Calculated properties

1. Ca2ScPd2 [P4/mbm]: r2SCAN width of hyperbolic range 0.00 eV, mean interband ε2 from 800 to 2500 nm 35
2. Ag(C6H6N4)(PF6) [P-1]: r²SCAN+rVV10 electrons per atom (filled shells, N 2p) 3.4, band centre from the valence band top (filled shells, N 2p) -6.05 eV, electrons per atom (filled shells, H 1s) 0.6, band centre from the valence band top (filled shells, H 1s) -7.79 eV, electrons per atom (filled shells, F 2p) 5.6, band centre from the valence band top (filled shells, F 2p) -5.74 eV
3. antimony oxysulfide (Sb2OS2) [Cmc21]: r²SCAN+rVV10 hole density of states mass 0.60 m_e, effective density of valence states at 300 K 1.2e+19 per cm³, distance to the next valence band 0.51 eV
4. Ni4SrO8 [R-3m]: r²SCAN+U bulk over shear modulus 1.94, longitudinal sound speed 6.19 km/s, transverse sound speed 3.42 km/s, mean sound speed 3.81 km/s, Debye temperature 485 K, minimum lattice thermal conductivity 1.3 W/(m K)